ScSi (scandium silicide) in Cmcm, no. 63 (0.2 atomic percent excess scandium) was studied in PBEsol + transition-state theory with r²SCAN vibrations (remark: the same calculation in r2SCAN missed its lab check on diffusion in compounds; a lower path may exist), where its local Arrhenius slope at 300 °C, as an activation energy, of the net-transport (not tracer) diffusivity of Si in the a direction equals 3.36 eV, its base-10 logarithm of the net-transport diffusion coefficient of silicon along [100], as distinct from its tracer value, in cm²/s at 100 °C equals -47.5, its base-10 logarithm of the net-transport diffusion coefficient of silicon along [100], as distinct from its tracer value, in cm²/s at 300 °C equals -31.6 and its base-10 logarithm of the net-transport diffusion coefficient of silicon along [100], as distinct from its tracer value, in cm²/s at 400 °C equals -27.3. RuSi (ruthenium silicide) in Pm-3m, no. 221 (0.2 atomic percent excess silicon) was studied in RPBE + transition-state theory with r²SCAN vibrations (remark: the same calculation in r2SCAN missed its lab check on diffusion in compounds; a lower path may exist), where its local Arrhenius slope at 300 °C, as an activation energy, of the net-transport (not tracer) diffusivity of Si equals 3.09 eV, its lg D of Si at 100 °C, mass-transport diffusivity rather than tracer diffusivity, D in cm² s⁻¹ equals -39.2, its lg D of Si at 300 °C, mass-transport diffusivity rather than tracer diffusivity, D in cm² s⁻¹ equals -24.6 and its lg D of Si at 400 °C, mass-transport diffusivity rather than tracer diffusivity, D in cm² s⁻¹ equals -20.5. Within RPBE + transition-state theory with r²SCAN vibrations, HfSi in Pnma (0.2 at.% excess Hf) (remark: the same calculation in r2SCAN missed its lab check on diffusion in compounds; a lower path may exist) is found to have an Arrhenius activation energy of the b-axis net-transport diffusion coefficient (not the tracer one) of Si at 300 °C of 0.88 eV, a log₁₀(Db / cm² s⁻¹) for net Si transport at 100 °C (non-tracer) of -16.4, a log₁₀(Db / cm² s⁻¹) for net Si transport at 300 °C (non-tracer) of -12.1 and a log₁₀(Db / cm² s⁻¹) for net Si transport at 400 °C (non-tracer) of -10.9. Within r²SCAN + transition-state theory with r²SCAN vibrations, Pt2Si (platinum silicide) in I4/mmm, no. 139 (stoichiometric compound) (remark: this method missed its lab check on diffusion in compounds; a lower path may exist) is found to have an Arrhenius activation energy of the c-axis mass-transport diffusion coefficient of Si (not the tracer coefficient) at 300 °C of 3.71 eV, a log10 of the mass-transport (non-tracer) diffusion coefficient of Si along the c axis in cm²/s at 100 °C of -50.8, a log10 of the mass-transport (non-tracer) diffusion coefficient of Si along the c axis in cm²/s at 300 °C of -33.3, a log10 of the mass-transport (non-tracer) diffusion coefficient of Si along the c axis in cm²/s at 400 °C of -28.4, a D0,c(Si), net-transport diffusivity, not tracer of 0.2 cm²/s and an activation volume for net-transport (non-tracer) diffusion of Si along the c axis of 0.84 atomic volumes. Within PBEsol + transition-state theory with r²SCAN vibrations, Ni2Si (nickel silicide) in Pnma, no. 62 (0.2 atomic percent excess nickel) (remark: the same calculation in r2SCAN missed its lab check on diffusion in compounds; a lower path may exist) is found to have an Arrhenius activation energy of the b-axis net-transport diffusion coefficient (not the tracer one) of Si at 300 °C of 1.64 eV, a log₁₀(Db / cm² s⁻¹) for net Si transport at 100 °C (non-tracer) of -28.0, a log₁₀(Db / cm² s⁻¹) for net Si transport at 300 °C (non-tracer) of -20.2 and a log₁₀(Db / cm² s⁻¹) for net Si transport at 400 °C (non-tracer) of -18.1. Within PBEsol + transition-state theory with r²SCAN vibrations, VSi2 in P6222 (0.2 at.% excess Si) (remark: the same calculation in r2SCAN missed its lab check on diffusion in compounds; leaves out a mechanism that could be faster; a lower path may exist) is found to have an Arrhenius activation energy of the c-axis mass-transport diffusion coefficient of Si (not the tracer coefficient) at 300 °C of 3.99 eV, a log10 of the mass-transport (non-tracer) diffusion coefficient of Si along the c axis in cm²/s at 100 °C of -53.2, a log10 of the mass-transport (non-tracer) diffusion coefficient of Si along the c axis in cm²/s at 300 °C of -34.5 and a log10 of the mass-transport (non-tracer) diffusion coefficient of Si along the c axis in cm²/s at 400 °C of -29.3. TiSi2 (titanium silicide) in Cmcm, no. 63 (stoichiometric compound) was studied in RPBE + transition-state theory with r²SCAN vibrations (remark: the same calculation in r2SCAN missed its lab check on diffusion in compounds; leaves out a mechanism that could be faster; a lower path may exist), where its local Arrhenius slope at 300 °C, as an activation energy, of the net-transport (not tracer) diffusivity of Si in the a direction equals 1.60 eV, its base-10 logarithm of the net-transport diffusion coefficient of silicon along [100], as distinct from its tracer value, in cm²/s at 100 °C equals -23.0, its base-10 logarithm of the net-transport diffusion coefficient of silicon along [100], as distinct from its tracer value, in cm²/s at 300 °C equals -15.4 and its base-10 logarithm of the net-transport diffusion coefficient of silicon along [100], as distinct from its tracer value, in cm²/s at 400 °C equals -13.3. RhSi in P213 (0.2 at.% excess Rh) was studied in RPBE + transition-state theory with r²SCAN vibrations (remark: the same calculation in r2SCAN missed its lab check on diffusion in compounds; a lower path may exist), where its local Arrhenius slope at 300 °C, as an activation energy, of the net-transport (not tracer) diffusivity of Si equals 0.70 eV, its lg D of Si at 100 °C, mass-transport diffusivity rather than tracer diffusivity, D in cm² s⁻¹ equals -13.3, its lg D of Si at 300 °C, mass-transport diffusivity rather than tracer diffusivity, D in cm² s⁻¹ equals -9.9 and its lg D of Si at 400 °C, mass-transport diffusivity rather than tracer diffusivity, D in cm² s⁻¹ equals -9.0. Hf2Si (hafnium silicide) in I4/mcm, no. 140 (stoichiometric compound) was studied in RPBE + transition-state theory with r²SCAN vibrations (remark: the same calculation in r2SCAN missed its lab check on diffusion in compounds; a lower path may exist), where its local Arrhenius slope −kB ∂ln D/∂(1/T) at 300 °C for net-transport, non-tracer D of Si within the basal plane equals 5.86 eV, its common logarithm of the basal-plane net-transport diffusivity (not the tracer value) of silicon in cm²/s at 100 °C equals -78.5, its common logarithm of the basal-plane net-transport diffusivity (not the tracer value) of silicon in cm²/s at 300 °C equals -50.9 and its common logarithm of the basal-plane net-transport diffusivity (not the tracer value) of silicon in cm²/s at 400 °C equals -43.2. Pd2Si (palladium silicide) in P-62m, no. 189 (stoichiometric compound) was studied in PBEsol + transition-state theory with r²SCAN vibrations (remark: the same calculation in r2SCAN missed its lab check on diffusion in compounds; the crystal distorts easily, so it may depend on the cell; a lower path may exist), where its Arrhenius activation energy of the c-axis mass-transport diffusion coefficient of Si (not the tracer coefficient) at 300 °C equals 0.75 eV. Within r²SCAN + transition-state theory with r²SCAN vibrations, Ti5Si3 (titanium silicide) in P63/mcm, no. 193 (0.2 atomic percent excess titanium) (remark: this method missed its lab check on diffusion in compounds; uses lower magnetic states in which it wasn't relaxed; a lower path may exist) is found to have an Arrhenius activation energy of the c-axis mass-transport diffusion coefficient of Si (not the tracer coefficient) at 300 °C of 3.20 eV, a log10 of the mass-transport (non-tracer) diffusion coefficient of Si along the c axis in cm²/s at 100 °C of -46.8, a log10 of the mass-transport (non-tracer) diffusion coefficient of Si along the c axis in cm²/s at 300 °C of -31.8, a log10 of the mass-transport (non-tracer) diffusion coefficient of Si along the c axis in cm²/s at 400 °C of -27.6, a D0,c(Si), net-transport diffusivity, not tracer of 0.0002 cm²/s and an activation volume for net-transport (non-tracer) diffusion of Si along the c axis of 0.63 atomic volumes. Within r²SCAN + transition-state theory with r²SCAN vibrations, ZrSi2 in Cmcm (0.2 at.% excess Si) (remark: this method missed its lab check on diffusion in compounds; a lower path may exist) is found to have an Arrhenius activation energy of the b-axis net-transport diffusion coefficient (not the tracer one) of Si at 300 °C of 3.26 eV, a log₁₀(Db / cm² s⁻¹) for net Si transport at 100 °C (non-tracer) of -43.2, a log₁₀(Db / cm² s⁻¹) for net Si transport at 300 °C (non-tracer) of -27.9, a log₁₀(Db / cm² s⁻¹) for net Si transport at 400 °C (non-tracer) of -23.6, a D0,b(Si), net-transport diffusion coefficient, not tracer of 7 cm²/s and an activation volume ΔV* of the net-transport diffusion coefficient of Si along b (not the tracer coefficient) of 1.28 atomic volumes. Within PBEsol + transition-state theory with r²SCAN vibrations, CaSi2 (calcium silicide) in R-3m, no. 166 (stoichiometric compound) (remark: the same calculation in r2SCAN missed its lab check on diffusion in compounds; a lower path may exist) is found to have an Arrhenius activation energy of the c-axis mass-transport diffusion coefficient of Si (not the tracer coefficient) at 300 °C of 5.38 eV, a log10 of the mass-transport (non-tracer) diffusion coefficient of Si along the c axis in cm²/s at 100 °C of -69.6, a log10 of the mass-transport (non-tracer) diffusion coefficient of Si along the c axis in cm²/s at 300 °C of -44.2 and a log10 of the mass-transport (non-tracer) diffusion coefficient of Si along the c axis in cm²/s at 400 °C of -37.2. Within r²SCAN + transition-state theory with r²SCAN vibrations, CaSi (calcium silicide) in Cmcm, no. 63 (stoichiometric compound) (remark: this method missed its lab check on diffusion in compounds; a lower path may exist; uses lower magnetic states in which it wasn't relaxed) is found to have a local Arrhenius slope at 300 °C, as an activation energy, of the net-transport (not tracer) diffusivity of Si in the a direction of 3.17 eV, a base-10 logarithm of the net-transport diffusion coefficient of silicon along [100], as distinct from its tracer value, in cm²/s at 100 °C of -43.1, a base-10 logarithm of the net-transport diffusion coefficient of silicon along [100], as distinct from its tracer value, in cm²/s at 300 °C of -28.1, a base-10 logarithm of the net-transport diffusion coefficient of silicon along [100], as distinct from its tracer value, in cm²/s at 400 °C of -24.0, a D0 of Si along the a axis for net transport (not tracer diffusion) of 0.5 cm²/s and an activation volume ΔV* of the net-transport diffusion coefficient of Si along a (not the tracer coefficient) of 0.15 atomic volumes. NbSi2 (niobium silicide) in P6222, no. 180 (0.2 atomic percent excess silicon) was studied in PBEsol + transition-state theory with r²SCAN vibrations (remark: the same calculation in r2SCAN missed its lab check on diffusion in compounds; a lower path may exist), where its Arrhenius activation energy of the c-axis mass-transport diffusion coefficient of Si (not the tracer coefficient) at 300 °C equals 2.79 eV, its log10 of the mass-transport (non-tracer) diffusion coefficient of Si along the c axis in cm²/s at 100 °C equals -39.3, its log10 of the mass-transport (non-tracer) diffusion coefficient of Si along the c axis in cm²/s at 300 °C equals -26.2 and its log10 of the mass-transport (non-tracer) diffusion coefficient of Si along the c axis in cm²/s at 400 °C equals -22.5. Rh2Si (rhodium silicide) in Pnma, no. 62 (stoichiometric compound) was studied in PBEsol + transition-state theory with r²SCAN vibrations (remark: the same calculation in r2SCAN missed its lab check on diffusion in compounds; a lower path may exist), where its Arrhenius activation energy of the b-axis net-transport diffusion coefficient (not the tracer one) of Si at 300 °C equals 4.33 eV, its log₁₀(Db / cm² s⁻¹) for net Si transport at 100 °C (non-tracer) equals -58.0, its log₁₀(Db / cm² s⁻¹) for net Si transport at 300 °C (non-tracer) equals -37.7 and its log₁₀(Db / cm² s⁻¹) for net Si transport at 400 °C (non-tracer) equals -32.0. Within r²SCAN + transition-state theory with r²SCAN vibrations, ZrSi (zirconium silicide) in Cmcm, no. 63 (0.2 atomic percent excess silicon) (remark: this method missed its lab check on diffusion in compounds; a lower path may exist) is found to have a local Arrhenius slope at 300 °C, as an activation energy, of the net-transport (not tracer) diffusivity of Si in the a direction of 3.15 eV, a base-10 logarithm of the net-transport diffusion coefficient of silicon along [100], as distinct from its tracer value, in cm²/s at 100 °C of -48.5, a base-10 logarithm of the net-transport diffusion coefficient of silicon along [100], as distinct from its tracer value, in cm²/s at 300 °C of -33.7, a base-10 logarithm of the net-transport diffusion coefficient of silicon along [100], as distinct from its tracer value, in cm²/s at 400 °C of -29.5, a D0 of Si along the a axis for net transport (not tracer diffusion) of 1e-06 cm²/s and an activation volume ΔV* of the net-transport diffusion coefficient of Si along a (not the tracer coefficient) of 1.04 atomic volumes. Within PBEsol + transition-state theory with r²SCAN vibrations, PdSi in Pnma (0.2 at.% excess Si) (remark: the same calculation in r2SCAN missed its lab check on diffusion in compounds; a lower path may exist) is found to have an Arrhenius activation energy of the c-axis mass-transport diffusion coefficient of Si (not the tracer coefficient) at 300 °C of 2.56 eV, a log10 of the mass-transport (non-tracer) diffusion coefficient of Si along the c axis in cm²/s at 100 °C of -34.4, a log10 of the mass-transport (non-tracer) diffusion coefficient of Si along the c axis in cm²/s at 300 °C of -22.7 and a log10 of the mass-transport (non-tracer) diffusion coefficient of Si along the c axis in cm²/s at 400 °C of -19.4. Within r²SCAN + transition-state theory with r²SCAN vibrations, IrSi (iridium silicide) in Pnma, no. 62 (0.2 atomic percent excess iridium) (remark: this method missed its lab check on diffusion in compounds; the perfect crystal would probably distort at 0 K; a lower path may exist; the crystal distorts easily, so it may depend on the cell; may not be converged with the cell's size) is found to have a local Arrhenius slope at 300 °C, as an activation energy, of the net-transport (not tracer) diffusivity of Si in the a direction of 2.08 eV, a base-10 logarithm of the net-transport diffusion coefficient of silicon along [100], as distinct from its tracer value, in cm²/s at 100 °C of -33.4, a base-10 logarithm of the net-transport diffusion coefficient of silicon along [100], as distinct from its tracer value, in cm²/s at 300 °C of -23.6, a base-10 logarithm of the net-transport diffusion coefficient of silicon along [100], as distinct from its tracer value, in cm²/s at 400 °C of -20.9, a D0 of Si along the a axis for net transport (not tracer diffusion) of 5e-06 cm²/s and an activation volume ΔV* of the net-transport diffusion coefficient of Si along a (not the tracer coefficient) of 0.75 atomic volumes. YSi (yttrium silicide) in Cmcm, no. 63 (0.2 atomic percent excess yttrium) was studied in PBEsol + transition-state theory with r²SCAN vibrations (remark: the same calculation in r2SCAN missed its lab check on diffusion in compounds; a lower path may exist), where its local Arrhenius slope at 300 °C, as an activation energy, of the net-transport (not tracer) diffusivity of Si in the a direction equals 3.64 eV, its base-10 logarithm of the net-transport diffusion coefficient of silicon along [100], as distinct from its tracer value, in cm²/s at 100 °C equals -51.1, its base-10 logarithm of the net-transport diffusion coefficient of silicon along [100], as distinct from its tracer value, in cm²/s at 300 °C equals -34.0 and its base-10 logarithm of the net-transport diffusion coefficient of silicon along [100], as distinct from its tracer value, in cm²/s at 400 °C equals -29.2. Within RPBE + transition-state theory with r²SCAN vibrations, HfSi2 in Cmcm (0.2 at.% excess Si) (remark: the same calculation in r2SCAN missed its lab check on diffusion in compounds; a lower path may exist) is found to have a local Arrhenius slope at 300 °C, as an activation energy, of the net-transport (not tracer) diffusivity of Si in the a direction of 2.21 eV, a base-10 logarithm of the net-transport diffusion coefficient of silicon along [100], as distinct from its tracer value, in cm²/s at 100 °C of -30.6, a base-10 logarithm of the net-transport diffusion coefficient of silicon along [100], as distinct from its tracer value, in cm²/s at 300 °C of -20.2 and a base-10 logarithm of the net-transport diffusion coefficient of silicon along [100], as distinct from its tracer value, in cm²/s at 400 °C of -17.3. W5Si3 (tungsten silicide) in I4/mcm, no. 140 (stoichiometric compound) was studied in PBEsol + transition-state theory with r²SCAN vibrations (remark: the same calculation in r2SCAN missed its lab check on diffusion in compounds; leaves out a mechanism that could be faster; a lower path may exist), where its Arrhenius activation energy of the c-axis mass-transport diffusion coefficient of Si (not the tracer coefficient) at 300 °C equals 2.03 eV, its log10 of the mass-transport (non-tracer) diffusion coefficient of Si along the c axis in cm²/s at 100 °C equals -30.6, its log10 of the mass-transport (non-tracer) diffusion coefficient of Si along the c axis in cm²/s at 300 °C equals -21.1 and its log10 of the mass-transport (non-tracer) diffusion coefficient of Si along the c axis in cm²/s at 400 °C equals -18.4. LuSi (lutetium silicide) in Cmcm, no. 63 (0.2 atomic percent excess lutetium) was studied in PBEsol + transition-state theory with r²SCAN vibrations (remark: the same calculation in r2SCAN missed its lab check on diffusion in compounds; a lower path may exist), where its Arrhenius activation energy of the b-axis net-transport diffusion coefficient (not the tracer one) of Si at 300 °C equals 3.96 eV, its log₁₀(Db / cm² s⁻¹) for net Si transport at 100 °C (non-tracer) equals -55.2, its log₁₀(Db / cm² s⁻¹) for net Si transport at 300 °C (non-tracer) equals -36.5 and its log₁₀(Db / cm² s⁻¹) for net Si transport at 400 °C (non-tracer) equals -31.3. Within RPBE + transition-state theory with r²SCAN vibrations, TiSi (titanium silicide) in Pnma, no. 62 (0.2 atomic percent excess titanium) (remark: the same calculation in r2SCAN missed its lab check on diffusion in compounds; leaves out a mechanism that could be faster; a lower path may exist) is found to have an Arrhenius activation energy of the b-axis net-transport diffusion coefficient (not the tracer one) of Si at 300 °C of 1.26 eV, a log₁₀(Db / cm² s⁻¹) for net Si transport at 100 °C (non-tracer) of -20.2, a log₁₀(Db / cm² s⁻¹) for net Si transport at 300 °C (non-tracer) of -14.2 and a log₁₀(Db / cm² s⁻¹) for net Si transport at 400 °C (non-tracer) of -12.6.